Calculated properties

According to r2SCAN, Co3ZnH (space group Pm-3m) has a maximum on-site magnetic moment of 1.43 Bohr magnetons, a saturation magnetization of 1.04 T, an absolute value of the spin polarization at E_F of 83 % and a magnetic energy difference ΔE = E_other − E_FM (lowest-energy other order) of 31 meV per magnetic atom.

According to HSE06, tetragonal potassium indium telluride (KInTe2) (space group I-42d) has a calculated smallest direct band-gap energy E_g,dir of 2.04 eV, a ρ_calc of 4.08 g/cc and an energy relative to the most stable decomposition products of 39 meV/atom.

According to r2SCANh, rhombohedral lutetium bismuth oxide (LuBiO3) (space group R3c) has a heat of formation of -2.52 eV/atom.

According to r2SCAN, tetragonal cesium manganese phosphide (CsMn4P3) (space group P4/mmm) has a volume of 21.5 Å^3/atom.